formula & symmetry & case & method & result \\
\hline
BaOsSi & P4/nmm & - & PBE & ΔE$_f$ -0.4 eV per atom \\
LaPt & #225 & (100) surface plane & PBE & specific surface energy 0.6 J m-2 \\